First-principles data

| Compound | Space group | System | Theory | Remark | Result |
|---|---|---|---|---|---|
| Ta$_4$C$_2$SiGe | No. 187 | - | PET-OMat-S (machine-learned potential) | without LO-TO splitting | highest zone-center phonon 634 cm-1 |
| ZnCd$_2$CaTe$_4$ | No. 82 | - | DFT-PBEsol | doubtful | mean electronic relative permittivity 7.448; mean lattice thermal conductivity at 300 K 1.224 W/(m K); lattice thermal conductivity across the c axis at 300 K 1.331 W/(m K); lattice thermal conductivity along the c axis at 300 K 1.009 W/(m K); mean lattice thermal conductivity at 300 K with a single isotope of each element 1.232 W/(m K); long-wavelength refractive index (mean over directions) 2.729 |
| MgGeP2O8 | C2/m | +2% uniaxial strain along [001], other dimensions held | r2SCAN+D3(BJ) | - | static dielectric constant 8.7 |
| NbTiSe$_4$ | No. 10 | biaxially strained by +1% in the (001) plane | HSE06+D3(BJ) | - | volume 20.3 Å³/atom |
| RhMnTiGe | No. 216 | biaxially strained by +0.8% in the (001) plane | DFT-HSE06 | - | lowest optical phonon at the zone centre (negative if imaginary) 214.6 cm⁻¹ |
| Bi$_3$Ni$_2$In$_4$Ag$_2$Sb | No. 5 | - | BEEF-vdW | - | density of states within about 0.4 eV of the Fermi level 0.519 states/eV per atom |
| AlGa$_2$P$_3$ | No. 36 | - | DFT-r2SCAN | - | mean electronic relative permittivity 8.580; long-wavelength refractive index (mean over directions) 2.929 |
| Pb$_2$Li$_2$S$_3$ | No. 12 | - | DFT-PBEsol | - | formation energy -0.87 eV/atom |